Calculated properties

[r2SCAN] monoclinic Na2Cr2SnSe6 in #12: field gradient Vzz (Na) = -0.33 ×10²¹ V/m², field gradient's asymmetry (Na) = 0.21, quadrupole coupling size (Na) = 0.827 MHz, highest NQR line (Na) = 0.417 MHz, field gradient Vzz (Cr) = 0.33 ×10²¹ V/m², field gradient's asymmetry (Cr) = 0.28
[r2SCAN] hexagonal YMg4Au in #189: field gradient Vzz (Y) = 3.59 ×10²¹ V/m², field gradient's asymmetry (Y) = 0.78
[r2SCAN] monoclinic LiCoTiSe3 in #11: field gradient Vzz (Li) = 0.125 ×10²¹ V/m², field gradient's asymmetry (Li) = 0.18, quadrupole coupling size (Li) = 0.121 MHz, highest NQR line (Li) = 0.061 MHz, field gradient Vzz (Co) = 3.81 ×10²¹ V/m², field gradient's asymmetry (Co) = 0.21
[r2SCAN] orthorhombic ordered Zr0.25Ti0.75N in #65: field gradient Vzz (Zr) = 0.83 ×10²¹ V/m², field gradient's asymmetry (Zr) = 0.44, quadrupole coupling size (Zr) = 3.55 MHz, highest NQR line (Zr) = 1.03 MHz
[r2SCAN+rVV10] rhombohedral C18H48GeSi3Sn in #146: field gradient Vzz (Si) = 1.70 ×10²¹ V/m², field gradient's asymmetry (Si) = 0.08
[r2SCAN] orthorhombic AgInSn in #46: field gradient Vzz (Ag) = -1.76 ×10²¹ V/m², field gradient's asymmetry (Ag) = 0.00, field gradient Vzz (In) = 4.34 ×10²¹ V/m², field gradient's asymmetry (In) = 0.71, quadrupole coupling size (In) = 81.0 MHz, highest NQR line (In) = 12.9 MHz
[r2SCAN+rVV10] tetragonal Fr2NbAt6 in #139: field gradient Vzz (Fr) = -3.41 ×10²¹ V/m², field gradient's asymmetry (Fr) = 0.00, field gradient Vzz (Nb) = 11.3 ×10²¹ V/m², field gradient's asymmetry (Nb) = 0.00, quadrupole coupling size (Nb) = 87.1 MHz, highest NQR line (Nb) = 14.5 MHz
[r2SCAN] monoclinic RhBi2: field gradient Vzz (Rh) = 3.63 ×10²¹ V/m², field gradient's asymmetry (Rh) = 0.68
[r2SCAN+rVV10] Rb2NiMnS4 in Fddd: field gradient Vzz (Rb) = 2.72 ×10²¹ V/m², field gradient's asymmetry (Rb) = 0.48, quadrupole coupling size (Rb) = 8.78 MHz, highest NQR line (Rb) = 4.56 MHz, field gradient Vzz (Ni) = 1.40 ×10²¹ V/m², field gradient's asymmetry (Ni) = 0.66
[r2SCAN] SrFe2AsP in I4mm: field gradient Vzz (As) = -1.60 ×10²¹ V/m², field gradient's asymmetry (As) = 0.23, quadrupole coupling size (As) = 12.0 MHz, highest NQR line (As) = 6.05 MHz, field gradient Vzz (P) = 0.34 ×10²¹ V/m², field gradient's asymmetry (P) = 0.18
[r2SCAN] tetragonal Y2FeCo3Si4 in #115: field gradient Vzz (Y) = -3.51 ×10²¹ V/m², field gradient's asymmetry (Y) = 0.17, field gradient Vzz (Fe) = -0.90 ×10²¹ V/m², field gradient's asymmetry (Fe) = 0.00
[r2SCAN+rVV10] Ba8IrCu2 in C2/m: field gradient Vzz (Cu) = 3.49 ×10²¹ V/m², field gradient's asymmetry (Cu) = 0.39, quadrupole coupling size (Cu) = 18.6 MHz, highest NQR line (Cu) = 9.52 MHz
[r2SCAN] AuAlBi in P4/nmm: field gradient Vzz (Al) = 0.37 ×10²¹ V/m², field gradient's asymmetry (Al) = 0.00, quadrupole coupling size (Al) = 1.30 MHz, highest NQR line (Al) = 0.390 MHz, field gradient Vzz (Bi) = -18.8 ×10²¹ V/m², field gradient's asymmetry (Bi) = 0.00
[r2SCAN] tetragonal MnPt15Cu4 in #123: field gradient Vzz (Mn) = -0.34 ×10²¹ V/m², field gradient's asymmetry (Mn) = 0.00, quadrupole coupling size (Mn) = 2.69 MHz, highest NQR line (Mn) = 0.806 MHz
[r2SCAN] Pd9Ge2Bi in P4/mmm: field gradient Vzz (Ge) = -1.08 ×10²¹ V/m², field gradient's asymmetry (Ge) = 0.00, quadrupole coupling size (Ge) = 5.11 MHz, highest NQR line (Ge) = 0.852 MHz, field gradient Vzz (Bi) = 12.8 ×10²¹ V/m², field gradient's asymmetry (Bi) = 0.00
[r2SCAN] tetragonal In14GaBi in #123: field gradient Vzz (Bi) = -8.72 ×10²¹ V/m², field gradient's asymmetry (Bi) = 0.00, quadrupole coupling size (Bi) = 88.9 MHz, highest NQR line (Bi) = 14.8 MHz